Computed values

Within r²SCAN, Y2B3C (No. 44) is found to have a cell length a of 3.167 Å, a unit cell dimension b of 7.840 Å, a unit cell dimension c of 5.485 Å, a ρ of 5.420 g cm⁻³ and a mean NN distance of 2.088 Å.

Within GGA-PBEsol, HgZn2AgMg2 (No. 12) is found to have a cell length a of 9.203 Å, a unit cell dimension b of 5.168 Å, a unit cell dimension c of 5.506 Å, a ρ of 7.530 g cm⁻³, a mean NN distance of 2.774 Å and a conventional unit cell angle β of 124.8 degrees.